Computed values

| Formula | Symmetry | System | Theory | Remark | Result |
|---|---|---|---|---|---|
| Ta4N5 | I4/m | Zr migration by the interstitial mechanism | r2SCAN meta-GGA | - | Bader charge on Zr at the saddle point 2.06 e; transition-state zirconium magnetic moment 0 Bohr magnetons; relaxation volume at the saddle point 20.5 Å³; shortest Zr-N interatomic distance at the saddle point 2.12 Å |
| β-Si₃N₄ (0001) facet functionalized with NH₂ at 6.0/nm² and NH at 6.0/nm² | - | Zr atom (in a molecule with no bond to the surface; bonded to 4 N) of intact adsorbed Zr(NMe2)4, θ = 0.67 nm⁻² | r2SCAN on r2SCAN+rVV10 geometries | - | Bader effective charge of zirconium in the ground state 2.33 e; final-state Bader charge of Zr, including the core-hole charge 2.23 e; Bader electron gain ΔN of the adsorbate in response to core ionization (overestimates the transferred charge) 0.07 |
| hydroxylated (-111) surface of monoclinic ZrO₂ with 4.5 bridging OH groups per nm² | - | surface Zr atom (bonded to 6 O, and to F of the adsorbate; 1.5 Å below the adsorbate-free surface's top heavy atom) beside intact adsorbed ClF3, θ = 0.75 nm⁻² | r2SCAN on r2SCAN+rVV10 geometries | at best metastable, as a reacted form is lower | Bader effective charge of zirconium in the ground state 2.67 e; final-state Bader charge of Zr, including the core-hole charge 2.74 e |
| wurtzite aluminum nitride | - | complex of a gallium-for-aluminum substitution and a zirconium-for-aluminum substitution (Ga_Al–Zr_Al), charge +1, atom: Zr with 5 N at 2.04 to 2.90 Å, part of the defect | r2SCAN meta-GGA | - | ground-state partial charge on zirconium from Bader analysis 2.28 e |
| ZrB2 | P6/mmm | AlB2-type structure | r2SCAN meta-GGA | - | Bader charge of Zr on the site beside 12 B 1.61 e |